First-principles data

r2SCAN gives RbY(SeO3)2 in Pnma a work of adhesion Wad on Al(001) (r2SCAN) of 0.18 J/m2, a γ_int with Al(001) (r2SCAN) of 1.21 J/m2 and a r2SCAN wetting ratio with Al(001) of 0.08. r2SCAN gives Sr2Ti2Sb2OF2 in I4/mmm a work of adhesion Wad on Al(001) (r2SCAN) of 1.57 J/m2 and a r2SCAN wetting ratio with Al(001) of 0.73.